[DFT (PBEsol)] PdPtSi₂ (100) surface (space group Pmn2₁), film thickness 3.5 Å: mean distance to the nearest neighbour = 2.411 Å, distance between the film's outermost nuclei = 2.550 Å, shortest distance between two atoms = 2.411 Å
[DFT (PBEsol)] AlCu₃In₂O₆ (100) surface (space group C2/m), film thickness 5.1 Å: mean distance to the nearest neighbour = 1.897 Å, distance between the film's outermost nuclei = 3.406 Å, shortest distance between two atoms = 1.817 Å
[DFT (PBE)] NW (101̄0) surface (space group P6₃mc), film thickness 5.1 Å: mean distance to the nearest neighbour = 1.920 Å, distance between the film's outermost nuclei = 3.482 Å, shortest distance between two atoms = 1.920 Å
[DFT (PBE)] CGe₂Pb (112̄0) surface (space group P6̄m2), film thickness 3.9 Å: mean distance to the nearest neighbour = 2.115 Å, distance between the film's outermost nuclei = 2.934 Å, shortest distance between two atoms = 1.867 Å
[DFT (PBEsol)] Ti2ZrCN2 (space group P3m1), (11-20) surface, 7.7 Å film: mean distance to the nearest neighbour = 2.055 Å, distance between the film's outermost nuclei = 6.287 Å, shortest distance between two atoms = 1.958 Å
[DFT (PBEsol)] MgZn2SeTe2 (space group Imm2), (100) surface, 6.4 Å film: mean distance to the nearest neighbour = 2.530 Å, distance between the film's outermost nuclei = 4.811 Å, shortest distance between two atoms = 2.412 Å
[PBE+D3(BJ)] SnGe2S3Se3 (space group P31m), sheet, 1 layer: mean distance to the nearest neighbour = 2.506 Å, height between the outermost atoms = 2.964 Å, lattice constant a = 6.214 Å
[DFT (PBE)] Al₂As₄Ga₃P (112̄0) surface (space group R3m), film thickness 4.0 Å: mean distance to the nearest neighbour = 2.391 Å, distance between the film's outermost nuclei = 2.566 Å, shortest distance between two atoms = 2.307 Å